## Sr2HfRuO6 (#87), under biaxial strain of +2% in the (001) plane, other dimensions fixed
GGA-PBEsol results
mean nearest-neighbour (NN) spacing: 2.134 Å
min. Hf–1NN distance: 2.056 Å
longest Hf–X distance (X = first-shell neighbor): 2.087 Å

## GaBP2 (R3m), +1.6% biaxial strain in the (0001) plane, other dimensions held
GGA-PBE results
mean nearest-neighbour (NN) spacing: 2.099 Å
min. Ga–1NN distance: 2.288 Å
longest Ga–X distance (X = first-shell neighbor): 2.373 Å

## Al6P3As2Sb (#5), [010]–[001] shear strain: +2.4%
GGA-PBEsol results
mean nearest-neighbour (NN) spacing: 2.417 Å
min. P–1NN distance: 2.377 Å
longest P–X distance (X = first-shell neighbor): 2.424 Å

## ordered Hf0.4Ti0.6N (#166), under biaxial strain of +2% in the (0001) plane, other dimensions fixed
GGA-PBE results
mean nearest-neighbour (NN) spacing: 2.206 Å
min. Ti–1NN distance: 2.176 Å
longest Ti–X distance (X = first-shell neighbor): 2.214 Å

## TaWTe8 (P422), -1.5% uniaxial strain along [001], other dimensions held
GGA-PBE results
mean nearest-neighbour (NN) spacing: 2.843 Å
min. Ta–1NN distance: 2.882 Å
longest Ta–X distance (X = first-shell neighbor): 2.882 Å

## Au2BiScO4 (#164), under biaxial strain of +1.5% in the (0001) plane, other dimensions fixed
r²SCAN results
mean nearest-neighbour (NN) spacing: 2.102 Å
min. Sc–1NN distance: 2.211 Å
longest Sc–X distance (X = first-shell neighbor): 2.211 Å

## ordered Ge0.5Si0.5O2 (#65), uniaxially strained by +2.4% along [100], zero transverse strain
GGA-PBE results
mean nearest-neighbour (NN) spacing: 1.841 Å
min. O–1NN distance: 1.806 Å
longest O–X distance (X = first-shell neighbor): 1.961 Å

## Ni3Al2Sb2 (Cm), +3.6% shear strain between [001] and [010]
GGA-PBE results
mean nearest-neighbour (NN) spacing: 2.494 Å
min. Al–1NN distance: 2.458 Å
longest Al–X distance (X = first-shell neighbor): 3.185 Å

## ScPb3B3 (#160), at the lattice parameters of ScGa3B3
GGA-PBEsol results
mean nearest-neighbour (NN) spacing: 1.838 Å
average of the 3 shortest interatomic distances from the Pb site: 2.397 Å

## ordered PdIn0.5Al1.5 (#42), at the lattice parameters of Cu2InAl3
GGA-PBEsol results
mean nearest-neighbour (NN) spacing: 2.566 Å
average of the 10 shortest interatomic distances from the Pd site: 2.600 Å

## Pb4Ge5C (#160), at the lattice parameters of Sn4Ge5C
GGA-PBEsol results
mean nearest-neighbour (NN) spacing: 2.408 Å
average of the 4 shortest interatomic distances from the Pb site: 2.655 Å

## H2ZnSO5 (#2), under biaxial strain of -3.6% in the (100) plane, other dimensions fixed
r²SCAN results
mean nearest-neighbour (NN) spacing: 1.368 Å
min. Zn–1NN distance: 1.990 Å
longest Zn–X distance (X = first-shell neighbor): 2.186 Å

## ordered ZnSe0.5Te0.5 (#10), at the lattice parameters of Mn2SeTe
r²SCAN results
mean nearest-neighbour (NN) spacing: 2.817 Å
average of the 6 shortest interatomic distances from the Zn site: 2.822 Å

## Ti2CuAl (#47), [001]–[100] shear strain: +4.5%
GGA-PBE results
mean nearest-neighbour (NN) spacing: 2.659 Å
min. Ti–1NN distance: 2.635 Å
longest Ti–X distance (X = first-shell neighbor): 2.910 Å

## In2GaAlN4 (#156), under biaxial strain of +1% in the (0001) plane, other dimensions fixed
GGA-PBEsol results
mean nearest-neighbour (NN) spacing: 2.003 Å
min. In–1NN distance: 2.110 Å
longest In–X distance (X = first-shell neighbor): 2.187 Å

## vanadium monohydride (#225), at the lattice parameters of NiH
GGA-PBE results
mean nearest-neighbour (NN) spacing: 1.861 Å
average of the 6 shortest interatomic distances from the V site: 1.861 Å

## rutile tin dioxide (#136), [100]–[001] shear strain: +1.2%
GGA-PBEsol results
mean nearest-neighbour (NN) spacing: 2.067 Å
min. O–1NN distance: 2.067 Å
longest O–X distance (X = first-shell neighbor): 2.078 Å

## GeBiSbS4, two-dimensional structure, +3.2% in-plane biaxial strain
DFT-LDA results
mean nearest-neighbour (NN) spacing: 2.667 Å
out-of-plane distance between the outermost atoms: 9.495 Å
min. S–1NN distance: 2.513 Å
longest S–X distance (X = first-shell neighbor): 3.011 Å

## MgZnSc4O8 (#216), at the lattice parameters of MgZnIn4O8
GGA-PBEsol results
mean nearest-neighbour (NN) spacing: 2.109 Å
average of the 6 shortest interatomic distances from the Sc site: 2.147 Å

## AuNiO2 (P63/mmc), +3% uniaxial strain along [1-100], other dimensions held
GGA-PBEsol results
mean nearest-neighbour (NN) spacing: 1.975 Å
min. Au–1NN distance: 2.054 Å
longest Au–X distance (X = first-shell neighbor): 2.054 Å

## Mo3VS2Te6 (#25), under biaxial strain of +3% in the (010) plane, other dimensions fixed
rev-vdW-DF2 results
mean nearest-neighbour (NN) spacing: 2.625 Å
min. Te–1NN distance: 2.682 Å
longest Te–X distance (X = first-shell neighbor): 2.805 Å

## SiGe2N4 (#11), [001]–[010] shear strain: +6.75%
GGA-PBEsol results
mean nearest-neighbour (NN) spacing: 1.783 Å
min. N–1NN distance: 1.737 Å
longest N–X distance (X = first-shell neighbor): 1.867 Å

## KInTe2 (#140), at the lattice parameters of TlInTe2
r²SCAN results
mean nearest-neighbour (NN) spacing: 3.029 Å
average of the 10 shortest interatomic distances from the K site: 3.667 Å

## Y3CdAlS7 (#173), under biaxial strain of +1.5% in the (0001) plane, other dimensions fixed
GGA-PBEsol results
mean nearest-neighbour (NN) spacing: 2.498 Å
min. Al–1NN distance: 2.261 Å
longest Al–X distance (X = first-shell neighbor): 2.262 Å

## In2Ga3AlSb6 (Cm), +3.6% shear strain between [010] and [100]
GGA-PBE results
mean nearest-neighbour (NN) spacing: 2.714 Å
min. In–1NN distance: 2.804 Å
longest In–X distance (X = first-shell neighbor): 2.846 Å

## Nb2WMoS6Se2, two-dimensional structure, +0.75% in-plane biaxial strain
GGA-PBEsol results
mean nearest-neighbour (NN) spacing: 2.434 Å
out-of-plane distance between the outermost atoms: 3.251 Å
min. S–1NN distance: 2.402 Å
longest S–X distance (X = first-shell neighbor): 2.461 Å

## HfTi4S3Se7 (P3m1), +2.4% biaxial strain in the (0001) plane, other dimensions held
r²SCAN+D3(BJ) results
mean nearest-neighbour (NN) spacing: 2.540 Å
min. Ti–1NN distance: 2.446 Å
longest Ti–X distance (X = first-shell neighbor): 2.597 Å

## NiAg (#166), uniaxially strained by +1.5% along [0001], zero transverse strain
GGA-PBEsol results
mean nearest-neighbour (NN) spacing: 2.686 Å
min. Ni–1NN distance: 2.686 Å
longest Ni–X distance (X = first-shell neighbor): 2.690 Å

## ReMoO6 (#129)
GGA-PBE results
remark: doubtful
mean nearest-neighbour (NN) spacing: 1.826 Å
average of the 5 shortest interatomic distances from the Re site: 1.855 Å

## Pb4SnSeTe4 (Imm2), +2.4% uniaxial strain along [001], other dimensions held
GGA-PBE results
mean nearest-neighbour (NN) spacing: 3.124 Å
min. Sn–1NN distance: 3.114 Å
longest Sn–X distance (X = first-shell neighbor): 3.300 Å

## W6Ag (#69), under biaxial strain of +1.6% in the (100) plane, other dimensions fixed
GGA-PBEsol results
mean nearest-neighbour (NN) spacing: 2.733 Å
min. Ag–1NN distance: 2.751 Å
longest Ag–X distance (X = first-shell neighbor): 3.326 Å

## Pb2OSe (#115), at the lattice parameters of Pb2OS
rev-vdW-DF2 results
mean nearest-neighbour (NN) spacing: 2.715 Å
average of the 4 shortest interatomic distances from the Se site: 2.715 Å